DFT results

formula	symmetry	case	theory	remark	result	experimental value
CaF2	Fm-3m	-	PET-MAD-S 1.6 (machine-learned potential)	-	enthalpy of formation -4.3 eV/atom	formation enthalpy = -1219.6 kJ/mol (fluorite, 298 K)
Ti6ZnSi	Pm-3	-	PBEsol	-	compression modulus 131 GPa	-
ordered ZnS0.8Te0.2	P3m1	-1% uniaxial strain along [1-100]	r²SCAN	-	lowest ω_opt(Γ) (< 0 if imaginary) 23.30 cm⁻¹	-
cubic Laves phase ZrCo2	-	-0.8% uniaxial strain along [001]	TM	-	calculated energy band gap 0.0 eV	-
MgMoO4	Cmcm	-	optPBE-vdW	without LO-TO splitting	ω_max(Γ) 926 cm⁻¹	-
GaGeSb	P-3m1	-	HSE06	-	lowest ω_opt(Γ) (< 0 if imaginary) 44.90 cm⁻¹	-
Au3In	P63/mmc	-	LDA	-	average DOS within approximately ±0.2 eV of the Fermi level 0.343 states/eV per atom	-
ordered In0.4Al0.6As0.4Sb0.6	R3m	-4.5% biaxial strain in the (0001) plane, other dimensions held	PBEsol	without LO-TO splitting	ω_max(Γ) 388 cm⁻¹	-
Rb2SrCd2S4	C2/m	-	PBEsol	-	calculated E_g (direct) 1.691 eV	-
ordered Mg0.5Zn0.5O	P-3m1	-0.5% uniaxial strain along [0001]	rigid-ion Morse (force field)	-	volume 9 Å³/atom	-
ZrCo2Sn	I4/mmm	-	HISS	-	magnetization M 0.6 μB/atom	ZrCo2Sn (Heusler, Fm-3m): saturation moment per atom = 0.453 μB
In3BiPt	Cm	-	r²SCAN	-	average DOS within approximately ±0.4 eV of the Fermi level 0.399 states/eV per atom; highest Γ-point phonon frequency of the simulation cell 160.5 cm⁻¹	-
Ag2Al2S3Te	C2	-	MACE-MPA-0 (machine-learned potential)	-	compression modulus 48 GPa	-
Ti2AuB2	Cmmm	-	r²SCAN	-	lowest ω_opt(Γ) (< 0 if imaginary) 123.1 cm⁻¹	-
MgCu6In	P-6m2	-	PBEsol	-	calculated energy band gap 0.0 eV	-
HfMo4Se9Te	P3m1	-	rVV10	-	calculated energy band gap 0.0 eV	-
KRb3Tl4S4	P3m1	-	PBEsol	-	C33 26.73 GPa; C44 9.73 GPa; highest Γ-point phonon frequency of the simulation cell 217.3 cm⁻¹; E_mix (ref. RbTlS and KTlS, both P3m1) 0.431 meV per atom; Voigt-Reuss-Hill Poisson ratio ν_VRH 0.296; longitudinal sound velocity v_l (polycrystalline) 2.319 km s⁻¹	-
ordered W0.25Mo0.75Se1.75Te0.25	P3m1	at 4.5 GPa	r²SCAN+D3(BJ)	-	calculated E_g (direct) 1.332 eV	-
BaAu	R-3m	-	PBEsol	doubtful	average DOS within approximately ±0.2 eV of the Fermi level 0.662 states/eV per atom; average v_F 3.623 10⁵ m/s; orientationally averaged unscreened plasma frequency 2.741 eV; intraband plasma frequency ω_p (E ∥ c) 2.792 eV	-
LaSn2	P-3m1	on the lattice of SrSn2	PBEsol	-	resistivity–mean free path product in the basal plane 11.56 10⁻¹⁶ Ω m²; ρ_0λ along c 13.27 10⁻¹⁶ Ω m²	-
ordered Mg0.25Cd0.75Te0.75Se0.25	Pm	-	PBEsol	-	CBM effective mass 0.08 mₑ	-
L12 PtNi3	Pm-3m	+2% biaxial strain in the (110) plane, other dimensions held	PET-OMat-S (machine-learned potential)	-	strain energy 14.26 meV per atom; average in-plane normal stress (+ tensile, − compressive) 8.956 GPa	-
KGeBi	R3m	-	PBEsol+D3(BJ)	doubtful: it includes the strain energy of another functional's geometry	enthalpy of formation -0.2 eV/atom	-
ordered Ga0.6Al0.4P	Imm2	-	PBEsol	-	volume 20 Å³/atom	-
ScZrRuCo	F-43m	-	LDA	without LO-TO splitting	ω_max(Γ) 262 cm⁻¹	-
HfTaZnGa	I-4m2	-	r²SCAN+SOC	-	average DOS within approximately ±0.2 eV of the Fermi level 0.515 states/eV per atom; average v_F 4.952 10⁵ m/s	-
WAs2 (tungsten diarsenide)	P-6m2	-	r²SCAN	without LO-TO splitting	ω_max(Γ) 319 cm⁻¹	-
Al7N3Sb4	R3	-	evGW0@r²SCAN	-	calculated energy band gap 1.3 eV	-
VRu2Si	Fm-3m	-	LAK	not the ground state	volume 13 Å³/atom	-
LaY3Sb2Se2	Pm	-0.5% biaxial strain in the (100) plane	HSE06	-	volume 28 Å³/atom	-
Rb2NaAuO	P4/mmm	-	PBEsol+D3	-	lowest ω_opt(Γ) (< 0 if imaginary) 33.95 cm⁻¹	-
AuCuGa2O4	P-6m2	at 4 GPa	MACE-MPA-0 (machine-learned potential)	-	volume 12 Å³/atom	-